Simulation summary

optB88-vdW run on delta-HfN finished: N(E) within ~0.4 eV of E_F = 0.297 states/eV per atom
r²SCAN run on hexagonal ScHf5 (P-62m, #189) finished: N(E) within ~0.4 eV of E_F = 0.714 states/eV per atom
GGA-PBE run on TiCoSi (P31m), Ga substituting for Si (next to 3 Co and 6 Ti), 1 in 9 finished: N(E) within ~0.4 eV of E_F = 0.732 states/eV per atom
r²SCAN run on hexagonal TaSiC2 (P63mc, #186), substitutional N impurity at the C site (next to 4 Ta), 1-in-24 replacement finished: N(E) within ~0.4 eV of E_F = 0.242 states/eV per atom
LDA run on orthorhombic ZrMoS4 (Pmma, #51) finished: N(E) within ~0.4 eV of E_F = 0.561 states/eV per atom
GGA-PBE run on rhombohedral Sb (R-3m, #166), biaxially strained by -1% in the (0001) plane (remark: doubtful) finished: N(E) within ~0.4 eV of E_F = 0.204 states/eV per atom
LDA run on monoclinic Si4GeSn3 (Cm, #8), substitutional Bi impurity at the Ge site, 1-in-4 replacement finished: N(E) within ~0.4 eV of E_F = 0.136 states/eV per atom
GGA-PBEsol run on Zr2CS MAX phase finished: N(E) within ~0.4 eV of E_F = 0.199 states/eV per atom
r²SCAN run on hexagonal Mg5In (P-62m, #189), substitutional Si impurity at the In site, 1-in-6 replacement finished: N(E) within ~0.4 eV of E_F = 0.373 states/eV per atom
LDA run on D023 HfAl3, substitutional Sc impurity at the Hf site, 1-in-10 replacement finished: N(E) within ~0.4 eV of E_F = 0.277 states/eV per atom
PBE+D3(BJ) run on TiSnS2Te2 (P3m1) finished: N(E) within ~0.4 eV of E_F = 0.531 states/eV per atom
GGA-PBEsol run on hexagonal PdNi (P-6m2, #187), substitutional Co impurity at the Ni site, 1-in-18 replacement finished: N(E) within ~0.4 eV of E_F = 1.609 states/eV per atom, spin polarization near the Fermi level = -62.47 %, largest local spin magnetic moment μ_spin = 2.018 μ_B
GGA-PBE run on orthorhombic NiFe (Fmmm, #69) finished: N(E) within ~0.4 eV of E_F = 0.977 states/eV per atom, spin polarization near the Fermi level = -33.92 %, largest local spin magnetic moment μ_spin = 2.616 μ_B; vs observed: Fe0.5Ni0.5 (alloy, Fm-3m): ordered moment 2.6 μB (for Fe, neutron diffraction and magnetometry)
GGA-PBEsol run on cubic Zr3Tl (Pm-3n, #223), substitutional Au impurity at the Tl site, 1-in-8 replacement finished: N(E) within ~0.4 eV of E_F = 0.896 states/eV per atom
LDA run on monoclinic IrPtGeSi (Pm, #6), substitutional Zn impurity at the Pt site (10-fold site), ε_biaxial = -1.5%, strain plane (001) in the ordered-cell basis, Zn doping level 25% finished: N(E) within ~0.4 eV of E_F = 0.286 states/eV per atom
GGA-PBE run on trigonal NbSi2C3 (P3m1, #156) finished: N(E) within ~0.4 eV of E_F = 0.361 states/eV per atom
revPBE run on tetragonal Y2PCl3 (P4/mmm, #123), substitutional O impurity at the P site, 1-in-4 replacement finished: N(E) within ~0.4 eV of E_F = 0.143 states/eV per atom
LDA run on TiNbCN (P-6m2) finished: N(E) within ~0.4 eV of E_F = 0.497 states/eV per atom
PBE+D3(BJ) run on hexagonal MoVS4 (P-6m2, #187), substitutional Nb impurity at the vanadium site, 1-in-4 replacement finished: N(E) within ~0.4 eV of E_F = 0.296 states/eV per atom, spin polarization near the Fermi level = -16.42 %, total magnetic moment per cell = 2.895 μ_B, largest local spin magnetic moment μ_spin = 0.745 μ_B
LDA run on orthorhombic VSnO4 (Cmmm, #65) finished: N(E) within ~0.4 eV of E_F = 0.391 states/eV per atom, spin polarization near the Fermi level = 95.92 %, largest local spin magnetic moment μ_spin = 0.983 μ_B
LDA run on monoclinic Ti4Si3Ge (P2/m, #10), neutral Si vacancy (site 2 of 3), supercell size: 32 atoms finished: N(E) within ~0.4 eV of E_F = 0.664 states/eV per atom
LDA run on SnSi2 (C2/m), As substituting for Sn (next to 1 Si and 3 Sn), 8.33% As finished: N(E) within ~0.4 eV of E_F = 0.170 states/eV per atom
GGA-PBEsol run on ZrCuSiP (P4/nmm), neutral P vacancy, 32-atom cell finished: N(E) within ~0.4 eV of E_F = 0.217 states/eV per atom
GGA-PBEsol run on MnPTe3, substitutional Be impurity at the P site in a sheet, 1-in-6 replacement finished: N(E) within ~0.4 eV of E_F = 0.499 states/eV per atom, spin polarization near the Fermi level = 43.53 %, total magnetic moment per cell = 23.01 μ_B, largest local spin magnetic moment μ_spin = 3.649 μ_B
GGA-PBEsol run on rocksalt TaC, neutral Ta vacancy, supercell size: 32 atoms finished: N(E) within ~0.4 eV of E_F = 0.295 states/eV per atom
GGA-PBE run on trigonal HfNb3S8 (P-3m1, #164) finished: N(E) within ~0.4 eV of E_F = 0.460 states/eV per atom
PBE+D3(BJ) run on trigonal Hf2SSe2Te (P3m1, #156), substitutional Cl impurity at the S site, Cl doping level: 11.1% (remark: doubtful) finished: N(E) within ~0.4 eV of E_F = 0.220 states/eV per atom
GGA-PBE run on Ga2NP (P3m1), under -2% of biaxial strain in the (0001) plane finished: N(E) within ~0.4 eV of E_F = 0.083 states/eV per atom
GGA-PBEsol run on cubic NaSb2 (Fd-3m, #227), neutral Na vacancy, supercell size: 48 atoms (remark: doubtful) finished: N(E) within ~0.4 eV of E_F = 0.238 states/eV per atom
r²SCAN run on hexagonal LaNi4Al (P-6m2, #187), substitutional Sn impurity at the Al site, 1-in-6 replacement finished: N(E) within ~0.4 eV of E_F = 0.632 states/eV per atom
MS2 run on Hf2Pd (I4/mmm) (remark: doubtful: the run may have ended in a false, metastable or unconverged electronic or spin state) finished: N(E) within ~0.4 eV of E_F = 1.334 states/eV per atom
optB88-vdW run on HfTiSi2 (P21/m), neutral Hf interstitial, 32-atom cell finished: N(E) within ~0.4 eV of E_F = 0.393 states/eV per atom